Computed values

Task: estimate the HSE06 hybrid DFT result for L12 Pt3Ag (remark: doubtful).
Answer: average band velocity magnitude at EF 4.971 10⁵ m/s

Q: What does r2SCAN meta-GGA give for a neutral N-on-C antisite defect (NC) in Nb2CN (P-6m2) (32-atom cell)?
A: The density of electronic states g(E) within roughly 0.4 eV on either side of the Fermi level is 0.364 states/eV per atom.

Q: What does r2SCAN meta-GGA give for K at the Na position (KNa) in NaBi2 (Fd-3m) (12.5% K) (remark: doubtful)?
A: The density of electronic states g(E) within roughly 0.4 eV on either side of the Fermi level is 0.263 states/eV per atom.

Q: What does HSE06 hybrid DFT give for the (10-10) LaAg2Zn surface (R-3m) (7.9 Å film) (remark: doubtful: it includes the strain energy of another functional's geometry)?
A: The specific surface energy is 0.80 J m⁻².

Q: What does optB88-vdW give for the (11-20) surface of Pd3Au2In2Sn (R3m) (11.1 Å film) (remark: doubtful: the cells may differ in a second way, such as a distortion that only some of them made, so their differences needn't come from the stated change)?
A: The density of electronic states g(E) within roughly 0.2 eV on either side of the Fermi level is 0.368 states/eV per atom.

Q: What does HSE06 hybrid DFT give for Al at the Zn position (AlZn) (site 1 of 4) in BeZn7Te8 (Amm2) (1 in 14) (remark: doubtful: it includes the strain energy of another functional's geometry)?
A: The substitutional energy is 1.71 eV.

Task: estimate the r2SCAN meta-GGA result for Cd at the Zn position (CdZn) (site 1 of 3) in Sr2Pt3Zn4In (C222) (1 in 12).
Answer: substitutional energy 0.39 eV

Task: estimate the PBEsol+SOC result for a (001) surface slab of DyTiGe (about 8 Å thick, with Sc for the outermost Dy).
Answer: density of electronic states g(E) within roughly 0.2 eV on either side of the Fermi level 0.913 states/eV per atom, maximum local spin moment 0.104 Bohr magnetons and largest magnitude of the atomic orbital moment μL 0.002 Bohr magnetons

Task: estimate the vdW-DF-C09 result for Sn at the In position (SnIn) (7-fold site) in Au5In3 (Cmcm) (1 in 12).
Answer: density of electronic states g(E) within roughly 0.4 eV on either side of the Fermi level 0.315 states/eV per atom

Task: estimate the SOGGA result for Ba2UMnO6 (Fm-3m).
Answer: maximum local spin moment 4.122 Bohr magnetons

Q: What does DFT (PBEsol) give for Zn at the Ni position (ZnNi) in LaNiP (P63/mmc) (1 in 12)?
A: The substitutional energy is 0.70 eV.

Task: estimate the r2SCAN meta-GGA result for O at the F position (OF) (next to 1 Na and 2 Y) in NaLiY2F8 (Cmcm) (1 in 16).
Answer: net spin magnetic moment per cell 1 Bohr magnetons and maximum local spin moment 0.843 Bohr magnetons

Q: What does HSE06 hybrid DFT give for the (110) surface of MnAl (Pm-3m) (14.4 Å film)?
A: The density of electronic states g(E) within roughly 0.2 eV on either side of the Fermi level is 0.308 states/eV per atom, the electron spin polarization in an energy window around EF is -42.13 % and the maximum local spin moment is 4.156 Bohr magnetons.

Task: estimate the r2SCAN meta-GGA result for Fe at the Co position (FeCo) (site 3 of 6) in Co6NiCu5 (Pm) (1 in 12).
Answer: lattice parameter a 4.376 Å, b-axis length 4.084 Å, c 7.507 Å, average distance from the impurity site to the 12 nearest atoms 2.513 Å and per-atom volume change ΔV/V0 0.544 %

Task: estimate the DFT-LDA result for As at the Se position (AsSe) (next to 3 Zr) in ZrSn3S6Se2 (P3m1) (1 in 6).
Answer: calculated HOMO-LUMO gap 0.000 eV

Q: What does DFT (PBEsol) give for a neutral O vacancy (site 2 of 4) in Mn2CuAs2O8 (P-1) (26-atom cell)?
A: The net spin magnetic moment per cell is 18 Bohr magnetons and the maximum local spin moment is 4.057 Bohr magnetons.

Q: What does r²SCAN+rVV10 give for Co at the Ag position (CoAg) in AgNCO (R-3) (16.7% Co)?
A: The calculated max. energy gap near EF is 1.710 eV and the calculated HOMO-LUMO gap is 1.710 eV.

Task: estimate the r²SCAN+D3(BJ) result for Ge at the Se position (GeSe) (site 1 of 4) in 4Ha-TaSe2 (1 in 24).
Answer: density of electronic states g(E) within roughly 0.4 eV on either side of the Fermi level 0.627 states/eV per atom

Task: estimate the r2SCAN meta-GGA result for In2GaAlO6 (P1).
Answer: lattice parameter a 3.123 Å, b-axis length 6.266 Å, c 6.406 Å, mass density 6.018 g/cm^3, mean nearest-neighbour distance 1.936 Å and average distance from Al to its 6 nearest neighbors 1.961 Å

Task: estimate the r²SCAN+rVV10 result for AuSb4Te7 (P-3m1).
Answer: density of electronic states g(E) within roughly 0.4 eV on either side of the Fermi level 0.309 states/eV per atom

Task: estimate the MACE-MPA-0 (machine-learned potential) result for Hf2CrN3 (Immm).
Answer: Voigt–Reuss–Hill shear modulus 95.44 GPa, Young's modulus (Voigt–Reuss–Hill average) 249.7 GPa, Poisson's ratio (Hill) 0.308, polycrystalline longitudinal sound velocity 5.451 km/s, transverse elastic wave velocity in the polycrystal 2.870 km/s and elastic-constant Debye temperature TD 432.6 K

Q: What does HSE06 hybrid DFT give for a neutral Sn-on-Ru antisite defect (SnRu) in La3Ru2Sn7 (P2/m) (24-atom cell, from the pure elements) (remark: doubtful: it includes the strain energy of another functional's geometry)?
A: The formation energy is 2.07 eV.

Q: What does r²SCAN+D4 give for Sb at the S position (SbS) (site 3 of 7) in P2S7 (P-1) (1 in 28)?
A: The net spin magnetic moment per cell is 1 Bohr magnetons and the maximum local spin moment is 0.305 Bohr magnetons.

Q: What does PET-OMat-S (machine-learned potential) give for the (110) anti-PbCl2-type Rb2Te surface (9.4 Å film)?
A: The specific surface energy is 0.16 J m⁻².